Simulation summary

MoSTe [R3m], ultrathin sheet, 4L
functional: r2SCAN+D3(BJ)
remark: doubtful
WF: 6.02 eV

MnFeNi2 [I-4m2], (100) surface, 7.1 Å film
functional: PBE
WF: 4.31 eV